Simulation summary

At the r2SCAN+rVV10 level, the reaction N-H* + Hf(MeCp)2Me(OMe) → N-Hf(MeCp)2(OMe)* + CH4 (Hf(MeCp)2Me(OMe) = methoxo(methyl)bis(methylcyclopentadienyl)hafnium) at a full inhibitor layer of acetic acid (bound by AcOH + NH2* → C2H3O2* + NH3; 4.3 per nm²) on amorphous Si3N4 with 4.3 NH2 and 4.3 NH per nm² (1.16 nm² cell) (remark: a spectator ligand has slipped on or left its metal; one patch of a glass that a learned potential made; the slab has a lower form) shows a QTAIM charge of the reacting N atom at the transition state of -2.11 e, a QTAIM charge of the reacting H atom at the transition state of 0.35 e, a QTAIM charge of the reacting Hf atom at the transition state of 2.37 e and a QTAIM charge of the reacting C atom at the transition state of -0.48 e.